Simulation summary

When Fm-3m KI(100) on C2/c BiVO4(010) is calculated with r2SCAN+rVV10 with HSE06 band edges, the VBO (KI relative to BiVO4) is 0.904 eV and the CBO (KI relative to BiVO4) is 2.48 eV.
When Ru (0001) bonded to BaSO4 (001) is calculated with r2SCAN+rVV10 with HSE06 band edges, the n-type barrier height is 4.11 eV.
We ran r2SCAN+rVV10 on tetragonal ThOTe (001) on top of tetragonal CuInSe2 (101) and found that its ideal work of separation is 0.191 J m-2, its minimum atom–atom distance between film and substrate is 3.53 Å and its potential step due to the interface dipole is -0.00634 eV.
We ran r2SCAN+rVV10 with HSE06 band edges on the hexagonal Hf3Al3C5 (0001)/tetragonal MnF2 (101) contact (remark: this method failed a lab check: a barrier's change between two metals on one substrate) and found that its n-type barrier height is 1.76 eV and its p-type barrier height is 3.06 eV.